Simulation summary

## Rb2Te2 in Pbam
r2SCAN+rVV10 results
K/μ: 1.58
longitudinal sound velocity: 2.63 km s⁻¹
transverse sound velocity: 1.54 km s⁻¹
vm: 1.71 km s⁻¹
ΘD: 151 K
minimum lattice contribution to the thermal conductivity: 0.28 W/m-K

## Ba2Cu3F12 in P-1
r²SCAN results
K/μ: 2.18
longitudinal sound velocity: 4.44 km s⁻¹
transverse sound velocity: 2.37 km s⁻¹
vm: 2.65 km s⁻¹
ΘD: 334 K
minimum lattice contribution to the thermal conductivity: 0.92 W/m-K

## D022 VAl3 in I4/mmm
r²SCAN results
remark: metallic, and in good metals electrons carry most of the heat
K/μ: 1.19
longitudinal sound velocity: 8.60 km s⁻¹
transverse sound velocity: 5.41 km s⁻¹
vm: 5.95 km s⁻¹
ΘD: 728 K
minimum lattice contribution to the thermal conductivity: 1.8 W/m-K

## C8H18Cu3N12O6S2 in P-1
r2SCAN+rVV10 results
K/μ: 2.06
longitudinal sound velocity: 3.42 km s⁻¹
transverse sound velocity: 1.86 km s⁻¹
vm: 2.07 km s⁻¹
ΘD: 279 K
minimum lattice contribution to the thermal conductivity: 0.81 W/m-K

## SnWO4 in Pnna
r²SCAN results
K/μ: 1.88
longitudinal sound velocity: 4.37 km s⁻¹
transverse sound velocity: 2.44 km s⁻¹
vm: 2.71 km s⁻¹
ΘD: 337 K
minimum lattice contribution to the thermal conductivity: 0.89 W/m-K

## Cr4MoV5 in P4/mmm
r²SCAN results
remark: metallic, and in good metals electrons carry most of the heat
K/μ: 2.24
longitudinal sound velocity: 5.71 km s⁻¹
transverse sound velocity: 3.02 km s⁻¹
vm: 3.38 km s⁻¹
ΘD: 427 K
minimum lattice contribution to the thermal conductivity: 1.2 W/m-K

## MgCd3S4 in P-43m
r2SCAN+rVV10 results
K/μ: 3.67
longitudinal sound velocity: 4.51 km s⁻¹
transverse sound velocity: 2.02 km s⁻¹
vm: 2.28 km s⁻¹
ΘD: 234 K
minimum lattice contribution to the thermal conductivity: 0.57 W/m-K

## Mo2Nb6Ta in C2/m
r²SCAN results
remark: metallic, and in good metals electrons carry most of the heat
K/μ: 4.68
longitudinal sound velocity: 5.05 km s⁻¹
transverse sound velocity: 2.06 km s⁻¹
vm: 2.33 km s⁻¹
ΘD: 268 K
minimum lattice contribution to the thermal conductivity: 0.76 W/m-K

## Rh12ZnB6 in Im-3
r²SCAN results
remark: metallic, and in good metals electrons carry most of the heat
K/μ: 3.23
longitudinal sound velocity: 5.62 km s⁻¹
transverse sound velocity: 2.63 km s⁻¹
vm: 2.96 km s⁻¹
ΘD: 391 K
minimum lattice contribution to the thermal conductivity: 1.2 W/m-K

## ordered CdSe0.2S0.8 in R3m
r2SCAN+rVV10 results
K/μ: 3.89
longitudinal sound velocity: 4.06 km s⁻¹
transverse sound velocity: 1.78 km s⁻¹
vm: 2.00 km s⁻¹
ΘD: 202 K
minimum lattice contribution to the thermal conductivity: 0.49 W/m-K

## Au8CaPd4 in I4/mmm
r²SCAN results
remark: metallic, and in good metals electrons carry most of the heat
K/μ: 3.91
longitudinal sound velocity: 3.44 km s⁻¹
transverse sound velocity: 1.50 km s⁻¹
vm: 1.70 km s⁻¹
ΘD: 192 K
minimum lattice contribution to the thermal conductivity: 0.52 W/m-K

## PtS6Ta2 in C2/m
r2SCAN+rVV10 results
remark: metallic, and in good metals electrons carry most of the heat
K/μ: 1.75
longitudinal sound velocity: 3.52 km s⁻¹
transverse sound velocity: 2.01 km s⁻¹
vm: 2.23 km s⁻¹
ΘD: 247 K
minimum lattice contribution to the thermal conductivity: 0.58 W/m-K